First-principles data

monoclinic As3Ga6NPSb [No. 8]; DFT (LDA) (remark: doubtful: it includes the strain energy of another functional's geometry); mixing enthalpy with respect to Cm Ga6P2As3Sb and Cm Ga6N2As3Sb -5.610 meV/atom